PBEsol ΔSCF on r2SCAN+rVV10 geometries run on clean TiN(100) surface, I atom (in I3Si; bonded to Si, and to Ti of the surface; one of 2 alike) of reacted SiI4 (split into I3Si (on Ti) and I (on Ti)), 0.86 nm⁻² coverage (remark: not checked against measurements; other products may be lower) finished: core-level I 3d5/2 binding-energy shift (relative to I bonded to Si in gaseous SiI4, after adding the adsorbate-free surface's work function) = -3.43 eV
r2SCAN ΔSCF on r2SCAN+rVV10 geometries run on bare, unpassivated NiSi(010) (space group No. 62, Pnma setting, b shortest), I atom (bonded to 2 Ni of the surface) of reacted TiI4 (split into I2Ti (on Ni and Si), I (on Si) and I (on Ni)), 0.89 nm⁻² coverage (remark: not checked against measurements; the thin slab distorts; the surface is metastable, as it has a lower form; other products may be lower) finished: core-level I 3d5/2 binding-energy shift (relative to I bonded to Ti in gaseous titanium tetraiodide, after adding the adsorbate-free surface's work function) = -2.55 eV, initial-state part of the I 3d5/2 shift (relative to I bonded to Ti in gaseous titanium tetraiodide, after adding the adsorbate-free surface's work function) = -0.21 eV, final-state (screening) part of the I 3d5/2 shift (relative to I bonded to Ti in gaseous titanium tetraiodide, after adding the adsorbate-free surface's work function) = -2.34 eV